[r2SCAN meta-GGA] ZnO, magnesium replacing zinc paired with sodium replacing zinc, in the q = -1 charge state (remark: such values missed their lab check): initial-state ΔBE(O 1s) vs. defect-free crystal (single atom at r = 1.3 Å from defect center) = -1.56 eV, initial-state ΔBE(O 1s) vs. defect-free crystal (single atom at r = 2.1 Å from defect center) = -0.60 eV, initial-state O 1s core-level shift (CLS) in binding energy vs. pristine bulk, mean over 2 atoms 2.7 Å from the defect centre = -1.22 eV, initial-state O 1s core-level shift (CLS) in binding energy vs. pristine bulk, mean over 2 atoms 3.1 Å from the defect centre = -0.60 eV, initial-state ΔBE(O 1s) vs. defect-free crystal (single atom at r = 3.6 Å from defect center) = -1.15 eV, initial-state ΔBE(O 1s) vs. defect-free crystal (single atom at r = 4.6 Å from defect center) = -0.27 eV
[rev-vdW-DF2] an adlayer of MoCp on Mo/Si-terminated tetragonal MoSi2(110), 1.61 nm² cell (remark: not checked against measurements; lies above a mixture of thinner and denser layers in rev-vdW-DF2): mean formation energy per adsorbate at 1.2 per nm², against Mo(s), CH4(g) and H2(g) = 4.74 eV, mean formation energy per adsorbate at 3.1 per nm², against Mo(s), CH4(g) and H2(g) = 4.94 eV
[LC-ωPBE-D3(BJ)/SMD//B3LYP-D4 with no outer waters] [SnF(H2O)5]3+ + F- = [SnF2(H2O)4]2+ + H2O (aqueous) (remark: the same calculation in ωB97M-V/SMD missed its lab check; the method's mean absolute error on like measurements is 8.8 log units): log10 of the stability constant at 25 °C = 28.1
[HSE06 hybrid DFT] Si vacancy near the heterointerface of Si0.75Ge0.25 coherently grown on Si(001), site with 4 bonded Si neighbours, 4.8 Å into Si from interface 1 (remark: one site in one model; one charge is only metastable; this method missed its lab check): Franck–Condon (vertical) charge transition level, +2 → +1, above the Si0.75Ge0.25 valence band edge = -0.07 eV, relaxation energy after the vertical transition from charge +2 to +1 = 0.12 eV, offset ΔQ of the potential energy minima in the configuration coordinate diagram, +2/+1 = 4.2 amu^½ Å
[r2SCAN meta-GGA] B-Ta2O5, gadolinium replacing tantalum: shortest Gd–O bond length, q = 0 = 2.11 Å, Gd off-site displacement, q = 0 = 0.39 Å, shortest Gd–O bond length, q = -1 = 2.14 Å, Gd off-site displacement, q = -1 = 0.16 Å, shortest Gd–O bond length, q = -2 = 2.12 Å, Gd off-site displacement, q = -2 = 0.13 Å
[PBEsol (partly with r2SCAN force constants) + T-matrix and Boltzmann transport] zinc-blende Ge0.5Si0.5, niobium replacing germanium, 1×10²⁰ cm⁻³ of off-center niobium in the +1 charge state, ordered host model, no scattering by free electrons or holes (remark: the same calculation in r2SCAN missed its lab check on dopants that give free carriers; from a small supercell, whose images affect the defect strongly; the real, disordered material conducts heat much less well): lattice thermal conductivity suppression (1 − κ_L/κ_L,0) at 300 K = 61 %, defect contribution to the thermal resistivity at 300 K = 15 m K/kW
[harmonic transition-state theory on rev-vdW-DF2] reaction Mo(acac)* + O* → Mo(CH3C(O)CHC(CH2)O)* + OH* on Mo(111), acac: acetylacetonate (remark: this method missed its lab check on barriers): log10 of the forward reaction rate per site in s⁻¹ at unit coverages and 200 °C = 4.6, log10 of the forward reaction rate per site in s⁻¹ at unit coverages and 300 °C = 5.9, log10 of the forward reaction rate per site in s⁻¹ at unit coverages and 400 °C = 6.9, 300 °C reverse rate constant per site at unit coverages, log10(k/s⁻¹) = 6.2
[transition-state theory on rev-vdW-DF2//r2SCAN+rVV10] single-silanol-terminated (101) surface of α-cristobalite SiO2 with a hydroxyl density of 4.9 nm⁻², etch step (*O)Si(OH)3 + H2O(g) + NH3(g) → *OH + NH3(g) + Si(OH)4(g) (H2O breaking the last Si-O back bond, with NH3 as the proton's relay; once the site has reacted with 2 H2O), A_cell = 1.63 nm² (remark: r2SCAN+rVV10 missed its lab check on barriers; the products lie above the transition state): log₁₀[k(25 °C)/s⁻¹] for reaction from the adsorbed complex = -5.9, log₁₀[k(250 °C)/s⁻¹] for reaction from the adsorbed complex = 1.7, log₁₀[k(600 °C)/s⁻¹] for reaction from the adsorbed complex = 5.7
[LAK on r2SCAN geometries] amorphous In-Ga-Zn-O (In:Ga:Zn = 1:3:2), Zn atom (bonded to 3 O and 1 H; to 4 O without the defect; 1.91 Å from the defect) at an O vacancy holding one H (charge +1; as H on metal; the missing O was bonded to 1 In, 1 Ga and 2 Zn; nearest metals Ga at 1.7 Å, Zn at 2.1 Å, Zn at 2.3 Å, In at 2.8 Å and Ga at 3.5 Å) (remark: such values missed their lab check; a learned potential made the glass): nuclear quadrupole coupling constant C_Q of ⁶⁷Zn = 40.6 MHz
[ωB97M-V//ωB97X-D3(BJ)] the gas-phase dissociation Cu(NMe2)⁻ → Cu⁻ + NMe2 (remark: not checked against measurements): dissociation energy (T = 0 K) = 1.57 eV
[r2SCAN+rVV10//rev-vdW-DF2] the reaction Pt(CH3)2(CO)* → Pt(CH3)2* + CO* on Si-terminated PtSi(011) (axes b < a < c) (remark: the same calculation in rev-vdW-DF2 missed its lab check): activation energy from the adsorbed reactant = 0.38 eV
[DFT (PBEsol)] wz-GaN:Mg,Hf with 4.17% Mg and 4.17% Hf as percentages of all cation sites, cell and ions relaxed to zero stress, one Ga44Mg2Hf2N48 SQS cell, single ferroelectric domain (remark: not checked against measurements): e33 = 0.90 C/m2, e31 = -0.45 C/m2, e15 = -0.29 C/m2, piezoelectric modulus e31,f of a laterally clamped film = -0.70 C/m2